Simulation summary

* short-circuited TiN(111)/Hf0.5Zr0.5O2(001)/TiN(111) capacitor with a polar Pca2_1 film and Ti-terminated electrodes, 8 cation planes thick, ordered alloy, rock-salt TiN strained to fit the film, abrupt single-domain model, polarization counted from cubic fluorite, with 1 O removed for each outermost cation at its top interface, polarized away from the top interface, at the interface that the polarization points away from: r2SCAN+rVV10 (remark: not checked against measurements; the film became distorted at an interface) interlayer spacing between the last cation layer of the film and the first electrode layer 2.69 Å, rumpling of the electrode's first atomic plane 0.03 Å, areal charge density σ of the nearer electrode half from Bader analysis 0.08 e/nm²
* reaction chain-C6* → 2 CCC* on Al/Rh-terminated RhAl(110), chain-C6: a chain of bare carbon atoms: harmonic transition-state theory on optB88-vdW//rev-vdW-DF2 (remark: the same calculation in rev-vdW-DF2 missed its lab check on barriers; a much lower path may exist) log₁₀ of the forward rate constant kf (s⁻¹) at 200 °C -11.8, log₁₀ of the forward rate constant kf (s⁻¹) at 300 °C -7.7, log₁₀ of the forward rate constant kf (s⁻¹) at 400 °C -4.8, base-10 logarithm of the per-site reverse rate constant in s⁻¹ at 300 °C and unit coverages 7.9
* oxygen vacancy, low-density amorphous InGaZnO4, 5.24 g/cc, averaged over O sites coordinated by 3 In: DFT-r2SCAN (remark: a learned potential made the glass; not checked against measurements) E − ⟨E⟩ over O sites at q = +2 -0.33 eV
* antipolar orthorhombic (Pbca) Hf0.5Zr0.5O2 with Ce on 25% of the cation sites, stress-free, one quasi-random Hf12Zr12Ce8O64 cell: r2SCAN+rVV10 average QTAIM atomic charge of Ce 2.41 e, average QTAIM atomic charge of Hf 2.73 e, average QTAIM atomic charge of Zr 2.69 e, average QTAIM atomic charge of O -1.32 e
* amorphous multicomponent oxide with In, Ga and Zn cations in a mole ratio of 5:1:3, O atom (bonded to 3 In and 1 Zn; 3.40 Å from the defect) at interstitial H (charge +1; as a hydroxyl; nearest metals In at 2.5 Å, In at 2.7 Å, Zn at 2.8 Å, In at 2.9 Å and In at 3.0 Å): HSE06 on r2SCAN geometries (remark: such values missed their lab check; a learned potential made the glass) ¹⁷O quadrupolar coupling constant C_Q 1.63 MHz
* flake-C10 adsorbed on Mo(321), flake-C10: two fused rings of six bare carbon atoms: rev-vdW-DF2 (remark: this method missed its lab check) E_f (vs. CH4(g), H2(g)) 12.95 eV
* La,Ta-codoped polar orthorhombic ZrO2 (Pca2₁) with 6.25% La and 6.25% Ta on the cation sites, film orientation (001), biaxial strain +2%, alloy model: one Zr28La2Ta2O64 SQS, domain state: single, tensor axes: 1 = long axis, 3 = P direction from the fluorite reference: DFT-r2SCAN (remark: not checked against measurements) C11 98 GPa, C22 307 GPa, C33 315 GPa, C23 89 GPa, C13 18 GPa, C12 6 GPa
* pair of neutral Sc and Cu atoms in vacuum, lowest electronic state found, relative to the separated-atom limit: scalar-relativistic CCSD(T) (remark: not checked against measurements) E_int at R = 0.6 Å 567.8 eV, E_int at R = 0.7 Å 315.0 eV, E_int at R = 0.8 Å 187.1 eV, E_int at R = 0.9 Å 116.1 eV, E_int at R = 1.6 Å 4.450 eV, E_int at R = 1.8 Å 1.269 eV
* monoclinic ZrO2 (P21/c), Fe on Zr's site, charge -1, spin 5/2, about C1 symmetry: r2SCAN on HSE06 geometries spin population summed over all Fe atoms 4.19 electrons, spin population summed over all O atoms 0.76 electrons, spin population summed over all Zr atoms 0.04 electrons
* the aqueous oxidation of the Si-Si bond of Si(SiH3)F2-SiH3 (a cluster model of silicon) by H2O2 with HF, 3 further explicit waters, etchant at 1 mol/L, its parts already together, multistep oxidation: B3LYP-D4/C-PCM (remark: this method missed its lab check) Gibbs free energy rise ΔG (25 °C, between the two barrier-defining points of ωB97M-V) 59.1 kJ/mol
* an isolated pair of neutral Kr and Sn atoms, lowest electronic state found, relative to the separate atoms: scalar-relativistic r2SCAN (remark: not checked against measurements) E_int at R = 0.3 Å 10665.3 eV, E_int at R = 0.35 Å 7271.7 eV, E_int at R = 0.4 Å 5117.0 eV, E_int at R = 0.45 Å 3607.2 eV, E_int at R = 0.5 Å 2623.2 eV, E_int at R = 0.6 Å 1501.0 eV
* gaseous Ta(NEt)F3: PBE0-D3(BJ) distance from the central Ta to the ligand N atom 1.745 Å, distance from the central Ta to the ligand F atom 1.872 Å, IAO partial charge of the central Ta atom 1.86 e, q_Bader(Ta), central atom 2.85 e
* 180° domain wall parallel to (10-10) in Al0.833Sc0.167N (wurtzite, P6_3mc), IDB* zigzag wall, one random alloy configuration, 216-site supercell: PBEsol on r2SCAN+rVV10 geometries (remark: not checked against measurements) EDW 197 mJ/m², mean areal energy barrier for flat-wall motion over one step 422 mJ/m²
* a-Si3N4 with 4.3 NH2/nm² and 4.3 NH/nm², etch step (*N)2SiF2 + HCl(g) → (*N)SiClF2 + *NH (HCl breaking the Si-N back bond; once the site has reacted with 1 HF; the site also has a dative bond to *NH), at the Si that starts bonded to F at 1.64, F at 1.68, N at 1.86, N at 1.96 and N at 1.97 Å, whose 1.86 Å bond breaks, 1.16 nm² cell: r2SCAN+rVV10 (remark: its edge-sharing tetrahedra may be unusually reactive; one patch of a glass that a learned potential made; one site of one small amorphous model; other bonds change too; the surface is metastable, as it has a lower form) newly formed Si–Cl bond distance in the product state 2.03 Å, newly formed N–H bond distance in the product state 1.02 Å
* monoclinic HfO2 (P21/c), Si on Hf's site, charge -2, no free-carrier scattering, 1e20 defects/cm³, averaged over directions: HSE06 (partly with r2SCAN force constants) + T-matrix and Boltzmann transport (remark: the same calculation in r2SCAN missed its lab check on dopants that give free carriers; the defect's scattering is probably a little low; the host's anharmonic force constants fit less well than usual) lattice thermal conductivity reduction at 300 K 18 %, increase in thermal resistivity at 300 K 17 m K/kW
* hexagonal Ti5Si3 (P63/mcm), antisite Si on the Ti sublattice, 4d Wyckoff site of Ti: RPBE + defect scattering theory (remark: not checked against measurements; only the initial slope, as a whole at.% may add far less) average residual resistivity per at.% over crystal directions, dilute limit 81.1 μΩ cm per at.%